monoclinic scandium indium gallium sulfide Sc6InGa2S3 (C2/m) by MACE-MPA-0 (machine-learned potential) → bulk modulus B 86 GPa
monoclinic Zn4Pt4AgCuLa2 (P2/m) by PBEsol → bulk modulus B 138 GPa
Ge4Te3Se (R3m) by PET-OMAD-S (machine-learned potential) → bulk modulus B 40 GPa
orthorhombic In2Mg2I3BrCl2 (Fmmm) by PBEsol → bulk modulus B 28 GPa
cubic Ti-Os-Co-Ga compound TiOsCoGa (F-43m) by vdW-DF3-opt2 → bulk modulus B 226 GPa
tetragonal Eu-Ag-Sn compound EuAgSn3 (I4mm) by HSE06 → bulk modulus B 49 GPa
orthorhombic rubidium gold bromide Rb4AuBr3 (Cmmm) by PET-OMat-S (machine-learned potential) → bulk modulus B 10 GPa
tetragonal Cs5HBr4 (I4/m) by PET-MAD-S 1.6 (machine-learned potential) → bulk modulus B 11 GPa
tetragonal AuGeP2 (I-42d) by MACE-MPA-0 (machine-learned potential) → bulk modulus B 57 GPa
tetragonal scandium gallium aluminum nitride ScGaAl2N4 (P-42m) by PET-MAD-S 1.6+D3(BJ) (machine-learned potential) → bulk modulus B 184 GPa
rhombohedral titanium vanadium oxide Ti3VO6 (R3) by PET-OMat-S (machine-learned potential) → bulk modulus B 187 GPa
CaAg2Se2 (P-3m1) by PBEsol → bulk modulus B 61 GPa